{"compound": "HfMoN", "space_group": "P3m1", "method": "PBEsol", "ΔEf [eV per atom]": -0.9}
{"compound": "ordered Ba0.5Sr0.5Cl2", "space_group": "P4/mmm", "method": "HSE06@PBE", "calculated energy band gap [eV]": 6.5}
{"compound": "ordered W0.5Mo0.5N", "space_group": "P-6m2", "system": "on the lattice of TiMoN2", "method": "PBEsol", "ρλ perpendicular to the c-axis [10⁻¹⁶ Ω m²]": 6.177, "ρ0λ along c [10⁻¹⁶ Ω m²]": 4.500}
{"compound": "cubic boron monoarsenide", "system": "+0.75% biaxial strain in the (001) plane", "method": "PBE+D3", "strain-induced change in total energy [meV atom⁻¹]": 1.408, "average of the two in-plane principal stresses (tension taken as positive) [GPa]": 2.214}
{"compound": "B1 lead(II) selenide", "system": "-2.4% biaxial strain in the (001) plane, other dimensions held", "measured": "unstrained PbSe (Fm-3m): zone-centre TO phonon = 44 cm⁻¹ (300 K)", "method": "LDA", "remark": "without LO-TO splitting", "highest optical phonon frequency at Γ [cm⁻¹]": 74}
{"compound": "rutile stannic oxide", "system": "-1.5% biaxial strain in the (001) plane", "method": "LDA", "strain-induced change in total energy [meV atom⁻¹]": 5.385, "average of the two in-plane principal stresses (tension taken as positive) [GPa]": -5.009}
{"compound": "ordered Hf0.5Ti0.5H2", "space_group": "P4/mmm", "method": "TPSS", "remark": "doubtful: it includes the strain energy of another functional's geometry", "energy of mixing ΔE_mix (reference states: TiH2 and HfH2, both in space group I4/mmm) [meV atom⁻¹]": -1.028}
{"compound": "delafossite copper(I) aluminate", "space_group": "R-3m", "system": "-2% biaxial strain in the (0001) plane", "method": "rSCAN", "calculated energy band gap [eV]": 2.3}